Calculated properties

DFT-r2SCAN gives Si on In's site next to a vacancy of In in zinc-blende InP in F-43m (charge -1, C1 symmetry, local vibrational mode: the highest of 7, mainly a stretch of P-Si) a share of the mode's kinetic energy (on the defect's Si) of 0.62, a share of the mode's kinetic energy (on a P 2.25 Å from the defect's Si) of 0.30, a share of the mode's kinetic energy (on a P 2.32 Å from the defect's Si) of 0.05 and an angle of the motion from a ⟨111⟩ direction (for the defect's Si) of 17 degrees.
DFT-r2SCAN gives B on Si's site next to interstitial O in 4H-SiC in P63mc (4H polytype, charge 0, C1 but nearly Cs symmetry, local vibrational mode: the highest of 3, shared by the defect's O and B) a share of the mode's kinetic energy (on the defect's B) of 0.51, a share of the mode's kinetic energy (on the defect's O) of 0.43, a share of the mode's kinetic energy (on a C 1.45 Å from the defect's O) of 0.04 and an angle of the motion from the c axis (for the defect's B) of 69 degrees.
DFT-r2SCAN predicts that Be on Ga's site next to F on N's site in wurtzite GaN in P63mc (charge +1, Cs symmetry, local vibrational mode: the 3rd highest of 5, in a phonon gap) has a share of the mode's kinetic energy (on an N 1.70 Å from the defect's Be, the higher in share of 2 such) of 0.28, a share of the mode's kinetic energy (on the defect's Be) of 0.24, a share of the mode's kinetic energy (on an N 1.70 Å from the defect's Be, the lower in share of 2 such) of 0.23, a share of the mode's kinetic energy (on an N 1.71 Å from the defect's Be) of 0.04 and an angle of the motion from the c axis (for the defect's Be) of 86 degrees.
DFT-r2SCAN predicts that the (O_As + O_As) complex in aluminum arsenide (charge +2, C2v symmetry, local vibrational mode: the 8th highest of 10 found about its light atoms, in a phonon gap) (remark: further local modes may be missing) has a share of the mode's kinetic energy (on an Al 1.94 Å from the defect's O, the highest in share of 4 such) of 0.13, a share of the mode's kinetic energy (on an Al 1.94 Å from the defect's O, the 2nd highest in share of 4 such) of 0.12, a share of the mode's kinetic energy (on an Al 1.94 Å from the defect's O, the 3rd highest in share of 4 such) of 0.12, a share of the mode's kinetic energy (on an Al 1.94 Å from the defect's O, the 4th highest in share of 4 such) of 0.12, a share of the mode's kinetic energy (on one of the defect's two O) of 0.06 and a share of the mode's kinetic energy (on the other of the defect's two O) of 0.05.
DFT-r2SCAN gives the (Si_Al + V_N) complex in aluminum nitride (charge -1, Cs symmetry, local vibrational mode: the highest of 2, mostly of atoms other than the defect's Si, in a phonon gap) a share of the mode's kinetic energy (on an N 1.86 Å from the defect's Si, the higher in share of 2 such) of 0.27, a share of the mode's kinetic energy (on an N 1.86 Å from the defect's Si, the lower in share of 2 such) of 0.11, a share of the mode's kinetic energy (on a nearby N, the higher in share of 2 such) of 0.08, a share of the mode's kinetic energy (on a nearby N, the lower in share of 2 such) of 0.06 and a share of the mode's kinetic energy (on the defect's Si) of 0.05.